Calculated properties

Formula; System; Method; Remark; Energy of the initial state relative to the neutral site alone and a free H atom [eV]; Energy of the transition state relative to the neutral site alone and a free H atom [eV]; Energy of the final state relative to the neutral site alone and a free H atom [eV]
near-interfacial V_O in model 2 of an amorphous HfO2/SiO2 bilayer, both layers amorphous; 1.2 Å into the amorphous SiO2 from interface 1, total charge 0, reaction: Si-Si + a free H atom → Si• + H-Si, or a bridge of H; HISS; "one path at one site in one model; not checked against measurements"; 0.01; 0.12; -0.55